DFT results

Calculations on LiScSb4O8 in P-4b2 with r2SCAN+rVV10 with the gap of HSE06, with independent particles yield a thin-film extinction coefficient (k) at λ = 193 nm of 1.09 and a film n at 193 nm of 2.19.
Calculations on Ge3Se4 in R-3m with r2SCAN+D3 yield a formation enthalpy of -0.19 eV/atom.
Calculations on monoclinic AlGa3N4 in No. 8 with r²SCAN yield a κ_lat along the a axis at 300 K from the phonon Boltzmann equation in r2SCAN of 124.15 W/m·K, a BTE-calculated b-direction phonon thermal conductivity κph at 300 K in r2SCAN of 158.70 W/m·K, a κL,c(300 K) from DFT (r2SCAN) + phonon BTE of 139.23 W/m·K, a phonon mean free path at which the normalized cumulative κL reaches 0.5 (BTE with r2SCAN, T = 300 K) of 655.2 nm, an isotope-pure κph at T = 300 K, averaged over directions (BTE, r2SCAN) of 150.40 W/m·K and a four-phonon scattering rate of heat-carrying phonons normalized to their total rate at 300 K (Boltzmann equation, r2SCAN functional) of 2.9 %.
With r²SCAN, we obtain for a hexagonal Cr4C3N(20-21) slab in No. 187 (spin-restricted) a surface energy of 3.54 J/m2.
Calculations on tetragonal Bi2AlGa in No. 122 with r2SCAN+rVV10 yield a volume per atom of 31.7 Å^3/atom.
With HSE, we obtain for monoclinic AlK2OHF5 in No. 3 a calculated smallest valence-to-conduction band separation at the same k-point of 7.27 eV.
With r2SCAN+rVV10, we obtain for an α-NbO2(110) slab in No. 88 a surface energy of 1.48 J/m2.
Calculations on tetragonal Ti2YLaO5S2 in No. 129 with r²SCAN (remark: without LO-TO splitting) yield a highest optical phonon frequency at Γ of 1026 cm-1.
With HSE, we obtain for CuPt-ordered InGaP2 in R3m a calculated smallest valence-to-conduction band separation at the same k-point of 1.49 eV. When it is measured, the band gap is 1.85 eV (CuPt-ordered, 298 K, ordered alloy, smallest gap observed).
With Boltzmann equation in r2SCAN+rVV10, we obtain for orthorhombic ScSI in No. 59 (temperature: 300) an average lattice thermal conductivity at 300 K from the Boltzmann transport equation with r2SCAN of 4.21 W/m·K, a r2SCAN BTE phonon thermal conductivity κph in the direction of poorest heat conduction at 300 K of 0.69 W/m·K, a r2SCAN+rVV10 anisotropy ratio (max/min) of the lattice thermal conductivity at 300 K of 9.9, a mode-averaged phonon linewidth normalized by frequency at 300 K in r2SCAN with van der Waals corrections of 1.9 % and a wave-like tunneling fraction of the lattice thermal conductivity at 300 K from the Boltzmann transport equation with r2SCAN of 3.00 %.
Calculations on GaAlF6 in P312 with DD-r2SCANH with spin-orbit coupling yield a calculated energy band gap of 12.59 eV.
With r2SCAN+U, we obtain for the (001) surface of Mg6ZnVO8 in P4/mmm (remark: may be polar) a surface energy of 1.10 J/m2.
With r2SCAN+rVV10, we obtain for a tetragonal In2Zn4Te5(001) slab in No. 141 a surface energy of 0.29 J/m2.
With AMSET without the carriers' screening of phonons (r2SCAN's bands fitted to HSE06's, with spin-orbit coupling), we obtain for marcasite-type RuSb2 an n-type carrier mobility at 900 K computed with AMSET of 27 cm²/Vs, a peak n-type thermoelectric power factor S²σ at 900 K from AMSET of 30.9 μW/(cm K²), a S (AMSET, ne = 10¹⁹ cm⁻³, T = 900 K) of -177 μV K⁻¹, a peak n-type ZT at 900 K with an assumed lattice thermal conductivity of 1.36, an AMSET electron mobility along the second-best axis at 900 K of 30 cm²/Vs and a 1/τ_POP (electrons, pure crystal, 900 K) of 88.6 per ps.
Calculations on orthorhombic IrMnSi3 in No. 60 with GGA-PBEsol yield a volume per atom of 13.0 Å^3/atom.
With rev-vdW-DF2, we obtain for cubic SF7B in No. 198 a calculated smallest valence-to-conduction band separation at the same k-point of 5.54 eV.
With r2SCAN+rVV10, we obtain for monoclinic Be2MgS3 in No. 9 a volume per atom of 16.8 Å^3/atom.
With r²SCAN, we obtain for Pd4AuO5 in P42/m a formation enthalpy of -0.45 eV/atom.
With r²SCAN, we obtain for tetragonal AuPd5Ge in No. 123 a magnetic moment of 0.00 μB/atom.
Calculations on a cubic Re3AlO12(100) slab in No. 206 with r²SCAN yield an ionisation energy of 7.16 eV.
Calculations on triclinic Ga3OCl5 in No. 2 with HSE yield a calculated smallest valence-to-conduction band separation at the same k-point of 4.92 eV.
With r²SCAN, we obtain for a hexagonal CoTe(11-22) slab in No. 194 a surface energy of 0.62 J/m2.
Calculations on cubic Ga2CaO4 in No. 227 (carriers: electrons) with a thermal average over PBEsol's bands (fitted to HSE06's) yield an electron conductivity mass m*c from the HSE06 band structure of 0.327 m₀.
With r2SCAN+rVV10, we obtain for La2Ac4O6Te3 in Fmmm a calculated smallest valence-to-conduction band separation at the same k-point of 2.72 eV.
With r²SCAN, we obtain for triclinic Sn2ZnCl6 in No. 2 a bulk modulus B of 14 GPa.
Calculations on monoclinic MoPt2O4 in No. 15 with r²SCAN yield an electron-phonon resistivity at 300 K of 8.6 uOhm cm.
Calculations on cubic Sn4Ru3Sb3 in No. 229 with r²SCAN yield a bulk modulus B of 126 GPa.
Calculations on orthorhombic Ta2Zr6O17 in No. 46 (temperature: 300) with r²SCAN yield a four-phonon scattering rate of heat-carrying phonons normalized to their total rate at 300 K (Boltzmann equation, r2SCAN functional) of 5.0 % and a phonon mean free path at which the normalized cumulative κL reaches 0.5 (BTE with r2SCAN, T = 300 K) of 12.9 nm.
With r²SCAN, we obtain for a monoclinic Au3Zn2CuSi2Te8(11-1) slab in No. 3 a surface energy of 0.18 J/m2.
With linear response in r2SCAN, we obtain for rhombohedral Ti4SiN3 in No. 166 an electron-phonon coupling constant λ of 0.55.
Calculations on Lu2UO6 in C2/c with r²SCAN yield a bulk modulus B of 150 GPa.
With r2SCANh, we obtain for CsZr2Ti3NbO13 in P-1 (remark: without LO-TO splitting) a highest optical phonon frequency at Γ of 967 cm-1.